Simulation summary

CoPd (P-6m2, #187), +2.4% uniaxial deformation along [11-20]
functional: MEAM (force field)
elastic strain energy: 3.988 meV/atom
σ_uniaxial (tensile > 0): 3.887 GPa